DFT results

copper [No. 225], Al_Cu-O_i pair, supercell with 108 lattice sites by DFT (r2SCAN) (remark: not checked against measurements; only an order of magnitude, with no vibrational entropy) → equilibrium log₁₀[c_pair/(c_1 c_2)] in dilute solution at 100 °C (c_1 and c_2 for unpaired atoms, all concentrations per host atom) 9.7, equilibrium log₁₀[c_pair/(c_1 c_2)] in dilute solution at 400 °C (c_1 and c_2 for unpaired atoms, all concentrations per host atom) 5.7